Simulation summary

ωB97M-V//ωB97X-D3(BJ) predicts that the reaction MoO$_2$Cl(OH)⁺(g) → MoO$_2$Cl(g) + OH⁺(g) (remark: not checked against measurements) has a dissociation energy at 0 K of 6.22 eV.

ωB97M-V//ωB97X-D3(BJ) gives the gas-phase dissociation InH(NEtMe)⁺ → In(NEtMe)⁺ + H (remark: not checked against measurements) a dissociation energy at 0 K of 1.69 eV.

ωB97M-V//ωB97X-D3(BJ) predicts that the gas-phase dissociation Ru(CO)(PMe3)⁻ → Ru(CO)⁻ + PMe3 (remark: not checked against measurements) has a dissociation energy at 0 K of 1.08 eV.

ωB97M-V//ωB97X-D3(BJ) predicts that the gas-phase dissociation AsFBr⁺ → AsF⁺ + Br (remark: not checked against measurements) has a dissociation energy at 0 K of 3.25 eV.

ωB97M-V//ωB97X-D3(BJ) gives the gas-phase dissociation WO2(OMe)2⁻ → WO2(OMe)⁻ + OCH3 (remark: not checked against measurements) a dissociation energy at 0 K of 3.39 eV.

ωB97M-V//ωB97X-D3(BJ) gives the gas-phase dissociation Ti(SMe)4⁻ → Ti(SMe)3⁻ (rearranged) + SMe (remark: not checked against measurements; far from the other functionals) a dissociation energy at 0 K of 3.48 eV.

ωB97M-V//ωB97X-D3(BJ) gives the gas-phase dissociation Ga(allyl)Me⁺ → GaMe⁺ + allyl (remark: not checked against measurements) a dissociation energy at 0 K of 2.66 eV.

ωB97M-V//ωB97X-D3(BJ) gives the gas-phase dissociation P(iPr)Cl2⁻ → PCl2⁻ + iPr (remark: not checked against measurements) a dissociation energy at 0 K of 2.11 eV.